First-principles data

With PBEsol on r2SCAN geometries, we obtain for lithium in place of an niobium atom in amorphous Ni60Nb40 (mean across local environments, one per site) (remark: the same calculation in r2SCAN missed its lab check; a learned potential made the glass; only 2 sites gave a value; sites were chosen for an easy hop of the host's atom) a vacancy-hop activation energy relative to Nb self-diffusion (migration barrier difference minus binding energy) of -0.46 eV.